Compound  Symmetry  System  Method  Remark  Result
zinc-blende SiC  -  B–H defect pair (B_C–H_i), 3C polytype, charge +1, spin 1/2, about C2v symmetry, nucleus: C with 4 Si at 1.88 to 1.89 Å, 6.16 Å from the atom with the most spin, mean of 2 alike  DFT-HSE06  probably depends on the cell's size  principal ¹³C hyperfine coupling constant of smallest magnitude 0.14 MHz; middle principal component of the carbon-13 HFC tensor (ordered by magnitude) 0.15 MHz; ¹³C hyperfine tensor eigenvalue with the largest absolute value 7.71 MHz; part of the ¹³C hyperfine constant a_iso due to core-electron spin polarization -2.83 MHz
amorphous SiO2 with 1.4 free OH per nm²  -  etch step (*O)3SiF + HF(g) + NH3(g) → (*O)2SiF2 + *OH + NH3(g) (HF breaking the Si-O back bond, with NH3 as the proton's relay), at the Si that starts bonded to F at 1.58, O at 1.62, O at 1.64 and O at 1.66 Å, whose 1.66 Å bond breaks, 1.45 nm² cell  RPBE//r²SCAN+rVV10  r2SCAN+rVV10 missed its lab check on barriers; a barrierless path may exist; a higher saddle may lie on the way; one patch of a glass that a learned potential made; one site of one small amorphous model; other bonds change too; the saddle covers only a later part of the step; the surface is metastable, as it has a lower form  overall activation barrier including desorption (largest uphill energy difference from any state to a later one) 0.25 eV
Sn_Ga with added F near the a-HfO2/a-InGaZnO4 interface  -  a-InGaZnO4 side of interface 1, d = 1.1 Å  DFT-HSE06  one site in one model; a metastable level; includes a wider rearrangement of the stack; this method missed its lab check  (+1/0) charge transition level above the VBM of amorphous InGaZnO4 1.48 eV
bare Nb(110) substrate  -  ordered monolayer of the phosphonic acid C6H7O3P (R-PO(OH)2 → RPO3H* + ½ H2, R = phenyl), molecular coverage 5.21 nm⁻², 2 per periodic cell  optB88-vdW on rev-vdW-DF2 geometries  this kind of calculation missed its lab check; such changes were mostly too negative; noisy by about 0.05 eV; a packing that reacted further is lower, so the layer may not last  work function shift relative to the uncoated surface -2.62 eV
2H-AlN  -  Hf–H defect pair (Hf_Al–H_i), ground-state configuration in each charge state  DFT-HSE06  a charge isn't stable at this strain; not checked against measurements  formation energy at +2% (001) biaxial strain relative to the unstrained crystal, charge state -1, Fermi level at the valence band maximum -646 meV
amorphous InGaZnO_x (In/Ga/Zn molar ratio 1/1/2)  -  O atom (bonded to 2 In, 1 Ga and 1 Zn; 3.41 Å from the defect) at interstitial H (charge -1; as a hydroxyl; nearest metals Zn at 2.4 Å, Zn at 2.5 Å, Zn at 2.6 Å, Zn at 2.7 Å and In at 2.8 Å)  LAK on r²SCAN geometries  such values missed their lab check; a learned potential made the glass; it may ionize in a larger cell; metals trap two of the electrons, and in HSE06 such forms are almost never as stable as charge +1  nuclear quadrupole coupling constant C_Q of ¹⁷O 3.42 MHz
underdense amorphous InGaZnO4 of density 5.24 g/cm³  -  O atom (of a hydroxyl; neighbours Zn at 1.91 Å (which has 3 O), Zn at 1.95 Å (4 O); H at 0.968 Å; 0.97 Å from the defect) at interstitial H (charge +1; as a hydroxyl; nearest metals Zn at 2.5 Å, Zn at 2.6 Å, Ga at 3.3 Å, Zn at 3.4 Å and In at 3.4 Å), spectral broadening 1 eV, measured ZnO peak used as the energy calibration standard  r²SCAN with half a core hole  not checked against measurements; a learned potential made the glass; includes a lasting rearrangement of the glass  maximum cross-section σ_max of the 1st of 2 O K-edge absorption peaks 1.29 Mb; X-ray absorption cross-section σ at the 2nd of 2 O K-edge peaks 0.90 Mb
adsorbate-free Pt(111)  -  W atom (in Cl4W; bonded to 4 Cl, and to 3 Pt of the surface) of the adsorbed product of the step WCl5 → WCl4* + Cl*, adsorption density 0.94 nm⁻²  r²SCAN ΔSCF on r²SCAN+rVV10 geometries  not checked against measurements; the program warned about the relaxation's electronic state; the product may have lower forms; less sure for a transition metal in a compound  E_B(W 4f7/2) + Φ(adsorbate-free surface) − E_B(W 4f7/2 of W bonded to 6 F in gas-phase WF6) -7.03 eV; initial-state W 4f7/2 binding energy shift (vs. W bound to 6 F in gaseous WF6, work function of the adsorbate-free surface added) -2.59 eV; final-state (FS) term of the W 4f7/2 CLS (ref. W bound to 6 F in WF6 gas, adsorbate-free surface WF added) -4.44 eV
surface-hydroxylated m-HfO2(-111) (2.3 OH_t and 2.3 OH_br per nm²)  -  C atom (bonded to 3 H and N; one of 4 alike) of intact adsorbed W(NtBu)2(NMe2)2, adsorption density 0.57 nm⁻²  r²SCAN on r²SCAN+rVV10 geometries  at best metastable, as a reacted form is lower  Bader charge on C in the ground state 0.33 e; Q_Bader of C (final state, incl. core-hole charge) -0.78 e; increase in the adsorbate's Bader electron population with the core hole (an overestimate of the charge transfer) 0.14; highest minus lowest initial-state C 1s core-level shift (CLS) among like atoms 0.28 eV
perovskite SrZrO3 supercell of 8 formula units with 2 Zr replaced by Ga and 1 O removed  -  most stable configuration found, relaxed to zero stress, Amm2, a_pc ≤ b_pc ≤ c_pc  PBEsol on r²SCAN+rVV10 geometries  this method missed its lab check  electronic contribution to the permittivity along a 4.58; ε^∞_bb 4.58; ε_∞ along c 4.46
amorphous InGaZnO_x (In/Ga/Zn molar ratio 5/1/6)  -  O atom (bonded to 1 In and 3 Zn; 3.82 Å from the defect) at an O vacancy holding one H (charge -1; as H on metal; the missing O was bonded to 2 In and 2 Zn; nearest metals Zn at 1.8 Å, In at 1.9 Å, In at 1.9 Å, Zn at 2.5 Å and Zn at 3.1 Å)  HSE06 on r²SCAN geometries  such values missed their lab check; a learned potential made the glass; the structure isn't a minimum in HSE06; metals trap two of the electrons, and in HSE06 such forms are almost never as stable as charge +1; the sign means little, as η is near 1  nuclear quadrupole coupling constant C_Q of ¹⁷O 0.97 MHz
BN  F-43m  Cr on B's site, charge -2, spin 5/2, about Td symmetry, nucleus: Cr with 4 N at 1.88 Å, part of the defect and with the most spin  r²SCAN on HSE06 geometries  transition-metal guests' couplings missed their lab check; the orbital term is left out, and may be large; in a test radical the isotropic part was over 25% off the all-electron value  A_iso(⁵³Cr) 9.21 MHz; ⁵³Cr dipolar hyperfine coupling A_dip (A∥ = A_iso + 2A_dip) 0.00 MHz
adsorbate-free Ru(0001)  -  band of the skeletal bend at O bonded to Al, C and Ru (mixed with the rock of CH3 bonded to C; the higher in wavenumber of 2 such; one mode per cell) at the reacting site after the step AlMe2(OiPr) → AlMe(OiPr)* + Me*, A_cell = 1.0 nm²  rev-vdW-DF2  such values missed their lab check in r2SCAN+rVV10; the product may have lower forms  harmonic vibrational wavenumber ν̃ 526 1/cm
gaseous YH(tBu)2  -  name: bis(tert-butyl)hydridoyttrium  ωB97M-V//ωB97X-D3(BJ)  -  C 2p weight in the hole orbital created by vertical ionization 60 %; H 1s weight in the hole orbital created by vertical ionization 18 %; Y 4d weight in the hole orbital created by vertical ionization 12 %; portion of the vertically ionised orbital falling outside the shells occupied in the free atoms 4 %; RMS radius of the orbital vacated by vertical ionization 1.8 angstrom
a-InZnO (In:Zn = 1:1)  -  In atom (bonded to 6 O; to 5 O without the defect; 3.80 Å from the defect) at an O vacancy (charge 0; the missing O was bonded to 4 In; nearest metals In at 1.4 Å, In at 2.0 Å, In at 2.4 Å, In at 2.5 Å and Zn at 3.3 Å)  DFT-r2SCAN  not checked against measurements; a learned potential made the glass; with the core hole its sign may differ  initial-state contribution to the In 1s binding energy shift from the average over In atoms in the defect-free film -0.05 eV; initial-state In 1s core-level binding energy shift relative to the same atom in the defect-free structure 0.04 eV
VC  Fm-3m  interstitial F, most stable site, F takes a site of C and pushes that atom out, F next to 6 V and 4 C, host C displaced off the lattice sites, F taken from F2 gas  DFT-r2SCAN  not checked against measurements; run without spin, though r2SCAN would give the crystal moments  dissolution energy neglecting zero-point vibrations -0.11 eV; E_sol (with ZPE) -0.09 eV